Calculated properties

According to r2SCAN+rVV10, a free-standing (010) slab of nonpolar orthorhombic (Pbcn) Hf0.5Zr0.5O2 with 6 cation layers (Miller indices referred to a 4.9 × 5.7 × 5.2 Å cell, alternating Hf and Zr planes, clean surface) (remark: not checked against measurements) has an ECN of cation layer 1 from the higher-vacuum-level face of 4.7, an ECN of cation layer 2 from the higher-vacuum-level face of 5.7, an ECN of cation layer 3 from the higher-vacuum-level face of 5.8, an ECN of cation layer 4 from the higher-vacuum-level face of 5.8, an ECN of cation layer 5 from the higher-vacuum-level face of 5.7 and an ECN of cation layer 6 from the higher-vacuum-level face of 4.7.
At the r2SCAN+rVV10 level, a substrate-free ZrO2 film 5 cation layers thick, cut parallel to the (-111) plane of the monoclinic P21/c crystal (4 O replaced by NH on each surface per 44 Å² cell) (remark: not checked against measurements) shows an effective co-ordination number of cation layer 1, counting inwards from each face and averaging the two of 6.0, an effective co-ordination number of cation layer 2, counting inwards from each face and averaging the two of 6.8 and an effective co-ordination number of cation layer 3, counting inwards from each face and averaging the two of 6.7.